Computed values

Q: What does PBEsol+DMFT give for a neutral Ni-site vacancy in NiRhSb₂Ti₂ (R3m) (cell size N_atoms = 24)?
A: The largest long-lived d-shell local moment in the paramagnetic state is 0.231 Bohr magnetons and the largest unscreened (instantaneous) d-shell local moment is 1.639 Bohr magnetons.

Task: estimate the r²SCAN result for Ca₄CdCu₃O₈ (I4/mmm).
Answer: theoretical density 4.975 g cm⁻³, avg. NN distance r_NN 2.066 Å, unit-cell edge length a 7.919 Å, c-axis lattice parameter 6.296 Å, mean interatomic distance between copper and its 4 nearest neighbouring atoms 1.936 Å and mean interatomic distance between cadmium and its 4 nearest neighbouring atoms 2.112 Å

Q: What does HSE give for CoSi₃Zr (Cmmm)?
A: The N(E) within ~0.4 eV of E_F is 0.237 states/eV per atom.

Q: What does mBEEF give for the (101) surface of Ir2Ni (I4/mmm) (10.4 Å film)?
A: The N(E) within ~0.2 eV of E_F is 1.277 states/eV per atom.

Task: estimate the r²SCAN+SOC result for AlMgZr₂ (P4/mmm).
Answer: N(E) within ~0.4 eV of E_F 0.730 states/eV per atom

Q: What does MACE-MPA-0 (machine-learned potential) give for In substituting for Ga in GaAl5 (P-3m1) (1 in 4)?
A: The ΔE_sub is 0.5 eV.

Task: estimate the PET-OMAD-S (machine-learned potential) result for Y at the W position in D019 Ir₃W (on 1 of 6 sublattice sites).
Answer: ΔE_sub -0.6 eV

Q: What does HSE give for neutral interstitial H in ScZr₄ (C2/m) (cell size N_atoms = 30)?
A: The N(E) within ~0.4 eV of E_F is 1.103 states/eV per atom.